First-principles data

| formula | space group | system | method | result |
|---|---|---|---|---|
| Pd$_2$Pt(001) | I4/mmm, no. 139 | 11.9 Å thick film | GGA-PBE | electronic density of states near the Fermi level (within about 0.2 eV) 2.107 states/eV per atom |
| Al$_4$Cu$_2$Ni | R3m, no. 160 | neutral Ni antisite on the Al site (NiAl) (site 3 of 4), cell size N$_{atoms}$ = 28 | RPBE | electronic density of states near the Fermi level (within about 0.4 eV) 0.463 states/eV per atom |